{"compound": "hydroxylated monoclinic HfO2(-111) surface (2.3 terminal OH/nm², 2.3 bridging OH/nm²)", "system": "surface O atom (bonded to 3 Hf, and to Zr of the adsorbate; 1.4 Å below the adsorbate-free surface's top heavy atom) beside intact adsorbed ZrCl4, 0.76 nm⁻² coverage", "method": "r2SCAN+rVV10", "remark": "at best metastable, as a reacted form is lower; a bond of the surface opens", "minimum O–Hf bond length [Å]": 2.22, "d_max(O–Hf) [Å]": 2.24, "oxygen–zirconium bond distance to the adsorbate [Å]": 2.23}